Simulation summary

Ba2SiSe2S2 (#11) by r²SCAN => formation energy from the elements -1.82 eV per atom